DFT results

compound  symmetry  system  method  remark  result
monoclinic ZrO2  P21/c  Nb on Zr's site next to interstitial H, charge 0  r2SCAN  such values missed their lab check  initial-state contribution to the O 1s XPS binding-energy shift from the pristine crystal, averaged over 3 atoms 3.0 Å from the defect centre -0.01 eV; O 1s E_B(defective) − E_B(pristine) in the initial-state picture for an atom 3.6 Å from the defect centre 0.00 eV; O 1s E_B(defective) − E_B(pristine) in the initial-state picture for an atom 4.4 Å from the defect centre 0.10 eV
monoclinic HfO2  -  Co interstitial defect (Co_i), defect charge of -1  r2SCAN  such values missed their lab check  O 1s E_B(defective) − E_B(pristine) in the initial-state picture for an atom 3.0 Å from the defect centre -0.16 eV; O 1s E_B(defective) − E_B(pristine) in the initial-state picture for an atom 3.1 Å from the defect centre -0.16 eV
cubic Y2O3  -  vacancy-Ca pair (Va_O–Ca_Y), q = +1, Y site (6 × O, 2.28 Å)  r2SCAN  such values missed their lab check  initial-state O 1s core-level binding-energy shift relative to the perfect crystal (single atom 2.3 Å from the defect center, lower value of the 2 inequivalent sites at that distance) 0.16 eV; O 1s BE shift vs. defect-free bulk in the initial-state approximation (single atom 2.3 Å from the defect centre, higher-valued of 2 environments at this distance) 0.25 eV; initial-state contribution to the O 1s XPS binding-energy shift from the pristine crystal, averaged over 2 atoms 2.7 Å from the defect centre -0.04 eV; initial-state contribution to the O 1s XPS binding-energy shift from the pristine crystal, averaged over 2 atoms 3.4 Å from the defect centre 0.61 eV; O 1s E_B(defective) − E_B(pristine) in the initial-state picture for an atom 3.5 Å from the defect centre -0.01 eV; O 1s E_B(defective) − E_B(pristine) in the initial-state picture for an atom 3.6 Å from the defect centre 0.60 eV
β-Ga2O3  C2/m, #12  Ti-Al pair (Ti_Ga–Al_Ga), Ga site (6 × O, 1.94–2.07 Å), q = +1  r2SCAN  such values missed their lab check  O 1s BE shift vs. defect-free bulk in the initial-state approximation (single atom 3.2 Å from the defect centre, higher-valued of 2 environments at this distance) 0.98 eV; initial-state O 1s core-level binding-energy shift relative to the perfect crystal (single atom 3.3 Å from the defect center, lower value of the 2 inequivalent sites at that distance) 0.22 eV; O 1s BE shift vs. defect-free bulk in the initial-state approximation (single atom 3.3 Å from the defect centre, higher-valued of 2 environments at this distance) 0.43 eV
HfZrO4  Pc, #7  Sc-La pair (Sc_Hf–La_Zr), 0 charge state, polar o-phase, Hf and Zr ordered on alternate (001) planes  r2SCAN  such values missed their lab check  O 1s E_B(defective) − E_B(pristine) in the initial-state picture for an atom 1.4 Å from the defect centre 2.96 eV; O 1s E_B(defective) − E_B(pristine) in the initial-state picture for an atom 2.1 Å from the defect centre -0.12 eV; O 1s E_B(defective) − E_B(pristine) in the initial-state picture for an atom 2.2 Å from the defect centre -0.18 eV; O 1s E_B(defective) − E_B(pristine) in the initial-state picture for an atom 2.6 Å from the defect centre -0.28 eV; initial-state O 1s core-level binding-energy shift relative to the perfect crystal (single atom 2.7 Å from the defect center, lower value of the 2 inequivalent sites at that distance) -0.20 eV; O 1s BE shift vs. defect-free bulk in the initial-state approximation (single atom 2.7 Å from the defect centre, higher-valued of 2 environments at this distance) 2.70 eV
HfSiO4  I41/amd, #141  vacancy-Y pair (Va_O–Y_Hf), defect charge of +1  r2SCAN  such values missed their lab check  O 1s BE shift vs. defect-free bulk in the initial-state approximation (single atom 3.2 Å from the defect centre, higher-valued of 2 environments at this distance) 0.41 eV; O 1s E_B(defective) − E_B(pristine) in the initial-state picture for an atom 3.3 Å from the defect centre 0.43 eV; initial-state contribution to the O 1s XPS binding-energy shift from the pristine crystal, averaged over 2 atoms 3.4 Å from the defect centre 0.21 eV; Si 2p E_B(defective) − E_B(pristine) in the initial-state picture for an atom 3.5 Å from the defect centre 0.76 eV; O 1s E_B(defective) − E_B(pristine) in the initial-state picture for an atom 3.5 Å from the defect centre 0.84 eV; O 1s E_B(defective) − E_B(pristine) in the initial-state picture for an atom 4.5 Å from the defect centre 0.45 eV
α-Al2O3  R-3c  C on O's site next to Ca on Al's site, charge +1  r2SCAN  such values missed their lab check  initial-state O 1s core-level binding-energy shift relative to the perfect crystal (single atom 2.9 Å from the defect center, lower value of the 2 inequivalent sites at that distance) 0.77 eV; O 1s BE shift vs. defect-free bulk in the initial-state approximation (single atom 2.9 Å from the defect centre, higher-valued of 2 environments at this distance) 0.95 eV; O 1s E_B(defective) − E_B(pristine) in the initial-state picture for an atom 3.0 Å from the defect centre 1.03 eV; O 1s E_B(defective) − E_B(pristine) in the initial-state picture for an atom 3.2 Å from the defect centre -0.53 eV; O 1s E_B(defective) − E_B(pristine) in the initial-state picture for an atom 3.6 Å from the defect centre -0.56 eV; O 1s E_B(defective) − E_B(pristine) in the initial-state picture for an atom 3.8 Å from the defect centre 0.79 eV
α-quartz GeO2  -  vacancy-Hf pair (Va_O–Hf_Ge), defect charge of +2  r2SCAN  such values missed their lab check  O 1s E_B(defective) − E_B(pristine) in the initial-state picture for an atom 3.2 Å from the defect centre 1.17 eV; O 1s E_B(defective) − E_B(pristine) in the initial-state picture for an atom 3.6 Å from the defect centre 0.72 eV; O 1s E_B(defective) − E_B(pristine) in the initial-state picture for an atom 3.7 Å from the defect centre 0.85 eV; Ge 2p E_B(defective) − E_B(pristine) in the initial-state picture for an atom 3.9 Å from the defect centre 1.04 eV; O 1s E_B(defective) − E_B(pristine) in the initial-state picture for an atom 4.5 Å from the defect centre 1.55 eV; Ge 2p E_B(defective) − E_B(pristine) in the initial-state picture for an atom 4.7 Å from the defect centre 0.97 eV
alpha-SnO  P4/nmm, #129  H-N pair (H_i–N_O), defect charge of 0  r2SCAN  such values missed their lab check  O 1s E_B(defective) − E_B(pristine) in the initial-state picture for an atom 5.5 Å from the defect centre -0.10 eV
ZrSiO4  I41/amd, #141  H-vacancy pair (H_i–Va_O), defect charge of +1  r2SCAN  such values missed their lab check; the H fills the vacancy  O 1s E_B(defective) − E_B(pristine) in the initial-state picture for an atom 2.4 Å from the defect centre 0.61 eV; O 1s E_B(defective) − E_B(pristine) in the initial-state picture for an atom 2.5 Å from the defect centre 0.55 eV; initial-state contribution to the O 1s XPS binding-energy shift from the pristine crystal, averaged over 2 atoms 2.7 Å from the defect centre 0.40 eV; initial-state contribution to the O 1s XPS binding-energy shift from the pristine crystal, averaged over 4 atoms 2.8 Å from the defect centre 0.40 eV; initial-state contribution to the O 1s XPS binding-energy shift from the pristine crystal, averaged over 2 atoms 3.1 Å from the defect centre 0.32 eV; O 1s E_B(defective) − E_B(pristine) in the initial-state picture for an atom 3.3 Å from the defect centre 0.23 eV